Calculated properties

formula & symmetry & method & remark & theoretical density [g/cm^3] \\
\hline
orthorhombic Fe$_{5}$Ni$_{3}$ & #69 & DFT (r2SCAN) & elastically unstable & 8.29 \\